First-principles data

compound	symmetry	method	shear modulus (Hill average) [GPa]	Young's modulus (Hill average) [GPa]	elastic constant C11 [GPa]	elastic constant C12 [GPa]	elastic constant C13 [GPa]	elastic constant C33 [GPa]
CsMg4PAs2	P4/mmm	MACE-MPA-0 (machine-learned potential)	13.95	34.25	58.24	13.20	5.39	33.38